DFT (r2SCAN) run on amorphous Ga2O3, Ga atom (bonded to 4 O; 3.42 Å from the defect) at an O vacancy (charge 0; the missing O was bonded to 3 Ga; nearest metals Ga at 1.4 Å, Ga at 1.6 Å, Ga at 2.1 Å, Ga at 3.0 Å and Ga at 3.4 Å) (remark: such values missed their lab check; a learned potential made the glass) finished: ⁷¹Ga quadrupole coupling constant (C_Q) = -13.3 MHz, asymmetry parameter η of the electric field gradient tensor = 0.30
r2SCAN+rVV10 run on bare W(110) slab, MoO2Cl2 adsorbed on a full inhibitor layer of aniline (bound by aniline → C6H6N* + ½ H2; 2.0 per nm²), less one molecule per cell,, 1.48 nm² surface unit cell finished: shortest oxygen–tungsten distance, from the molecule to the surface = 1.95 Å, shortest molybdenum–tungsten distance, from the molecule to the surface = 2.48 Å, vertical distance of the precursor's Mo above the undisturbed layer's highest heavy atom = -0.2 Å, Bader net charge of the adsorbate = -2.09 e
harmonic transition-state theory on RPBE//rev-vdW-DF2 run on the reaction SiH3Cl* → SiH2Cl* + H* on Mo(110) (remark: it probably has a faster way to split; no saddle, as the path falls straight to the products) finished: log10(k_1/s⁻¹), forward step, T = 200 °C = 10.7, log10(k_1/s⁻¹), forward step, T = 300 °C = 11.1, log10(k_1/s⁻¹), forward step, T = 400 °C = 11.4, log10 k_b (s⁻¹ per site, unit coverages) at 300 °C = 6.9, log10 of the reactive sticking coefficient at 300 °C = 0.0
DFT (r2SCAN) run on polar orthorhombic (Pca21) HfO2 with Ba on 3.12% of the cation sites and compensating vacancies on 1.56% of the O sites, (111) film at +2% biaxial strain, one quasi-random Hf31BaO63 cell, single domain, axis 1 the long one and 3 along the polarization as counted from fluorite (remark: not checked against measurements) finished: stiffness coefficient C11 = 237 GPa, stiffness coefficient C22 = 354 GPa, stiffness coefficient C33 = 357 GPa, stiffness coefficient C23 = 102 GPa, stiffness coefficient C13 = 50 GPa, stiffness coefficient C12 = 79 GPa
r2SCAN+rVV10 run on orthorhombic (oIII, Pca2_1) Hf0.25Zr0.75O2 with 3.12% of its oxygen sites left vacant without charge compensation, zero stress, single Zr24Hf8O62 SQS, homogeneous polarization switching via Pbcm, O ions crossing the cation planes (remark: this method missed its lab check; real films switch at far lower fields) finished: intrinsic coercive field from the maximum slope of the switching path, forward = 13.4 MV/cm, intrinsic switching field from the maximum slope of the energy path, backward = 13.0 MV/cm
LAK on r2SCAN geometries run on amorphous InGaZnO4 generated with a cooling rate of 3 K/ps, Zn atom (neighbours O at 1.99, 1.99 and 2.02 Å; H at 1.73 Å; nearest metal Ga at 3.08 Å; 1.73 Å from the defect) at interstitial H (charge -1; as H on metal; nearest metals Zn at 1.7 Å, Ga at 1.8 Å, Ga at 3.0 Å, Zn at 3.3 Å and Ga at 3.3 Å) (remark: such values missed their lab check; a learned potential made the glass; usually not the lowest form at this charge; includes a lasting rearrangement of the glass) finished: ⁶⁷Zn C_Q = -6.2 MHz, asymmetry parameter η of the electric field gradient tensor = 0.66
RPBE//rev-vdW-DF2 run on the reaction H2O* → OH* + H* on Si-terminated tetragonal MoSi2(112) precovered with 7.3 O per nm², 1.24 nm² cell (remark: the layer has a lower arrangement that the search missed; the barrier may be too high, as the path starts above the reactants' lowest state; the surface itself rearranges; counts from the reactant's rearranged layer; the top may be too high, as its layer is in a higher form than the reactant's; may include a further rebuilding of the surface) finished: change in transition-state energy from the clean surface, with both energies relative to the gas = 0.18 eV
a collision-limit estimate on PBE0-D3(BJ) run on gas-phase reaction SiH2(NH3) → SiH2 + NH3 (remark: not checked against measurements) finished: maximum possible log10 k∞ at 200 °C, k∞ in s⁻¹ = 3.5, maximum possible log10 k∞ at 300 °C, k∞ in s⁻¹ = 5.8, maximum possible log10 k∞ at 400 °C, k∞ in s⁻¹ = 7.4
r2SCAN+rVV10//rev-vdW-DF2 run on the reaction Ni(CH3CH(CH2)CH3)Cl* → Ni(CH3C(CH2)CH3)Cl* + H* on Al/Ni-terminated NiAl(110) (remark: the same calculation in rev-vdW-DF2 missed its lab check; the barrier may be too low, as DFT didn't follow the whole path) finished: E_TS − E_IS, with the adsorbed reactant as initial state = 0.43 eV
r2SCAN+rVV10 run on pristine (100) surface of TiN, reaction Ru(EtCp)(dmpd) → Ru(EtCp)* + dmpd* (Ru(EtCp)(dmpd) = (2,4-dimethylpentadienyl)(ethylcyclopentadienyl)ruthenium), 1.16 nm² surface unit cell (remark: not checked against measurements) finished: reaction energy to the adsorbed products relative to the separated reactants (annealed surface) = -1.19 eV
PBEsol ΔSCF on r2SCAN+rVV10 geometries run on structurally distorted (100)-oriented cubic TaN with a bare surface, Cl atom (bonded to Ta of the surface; Cl-surface Ta 2.41 Å) of reacted Cl2 (split into 2 × Cl (on Ta)), adsorbed at a surface density of 0.65 × 10¹⁴ per cm² (remark: not checked against measurements; the thin slab distorts; the surface is metastable, as it has a lower form; the slab is probably too thin, so it may be 0.4 eV off; other products may be lower) finished: change in Cl 2p3/2 binding energy from that of Cl bonded to Cl in Cl2 vapour, after adding the surface's pre-adsorption work function = -5.95 eV
DFT (r2SCAN) run on Ga-Zn-O in the amorphous phase (Ga:Zn at. ratio 5:1), O atom (neighbours Ga at 1.85 Å (which has 4 O), Ga at 1.87 Å (4 O), Ga at 2.03 Å (4 O); 2.97 Å from the defect) at an O vacancy (charge +2; the missing O was bonded to 3 Ga and 1 Zn; nearest metals Ga at 1.9 Å, Zn at 2.4 Å, Ga at 2.4 Å, Ga at 2.5 Å and Ga at 3.2 Å) (remark: such values missed their lab check; a learned potential made the glass) finished: ¹⁷O QCC (C_Q) = 5.66 MHz, asymmetry parameter η of the electric field gradient tensor = 0.05
r2SCAN+rVV10 run on hydroxyl-terminated alpha-Al2O3 (0001) (15.3 bridging OH per nm²) at a HF coverage of 5.8 per nm², surface unit cell of 1.37 nm² (remark: a rebuilt layer, which a real surface needn't reach) finished: initial mean Bader charge of surface Al later bonded to 1 added F = 2.60 e, mean net atomic charge (Bader) after modification, surface Al with 1 added F neighbors = 2.61 e, pre-modification average Al–O back-bond distance (bonds that remain unbroken) at surface Al sites that bind 1 added F = 1.896 Å, mean Al–O back-bond length after modification, intact back bonds of surface Al bonded to 1 added F = 1.888 Å
r2SCAN-D4//ωB97X-D3(BJ) run on electron-induced heterolytic dissociation C3F8 → C2F5⁻ + CF3⁺ in the gas phase, parent molecule: octafluoropropane (remark: not checked against measurements) finished: thermodynamic energy threshold E_thr at 0 K = 11.08 eV
DFT (r2SCAN) run on In-Ga-O in the amorphous phase (In:Ga at. ratio 1:1), Ga atom (bonded to 5 O; 3.86 Å from the defect) at an O vacancy (charge +2; the missing O was bonded to 4 In; nearest metals In at 2.1 Å, In at 2.2 Å, In at 2.5 Å, In at 2.7 Å and Ga at 3.7 Å) (remark: not checked against measurements; a learned potential made the glass; without the cell's charged background, about 0.2 eV higher per unit of positive charge; with the core hole its sign may differ) finished: initial-state Ga 1s core-level binding energy shift relative to the Ga average in the defect-free film = -0.12 eV, initial-state ΔBE(Ga 1s) vs. the same atom without the defect = -0.06 eV
PBE0-D3(BJ)//ωB97X-D3(BJ) run on reaction AlCl2(OH2)(g) + e⁻ → AlCl2⁻(g) + H2O(g) (remark: not checked against measurements) finished: thermodynamic energy threshold E_thr at 0 K = -1.41 eV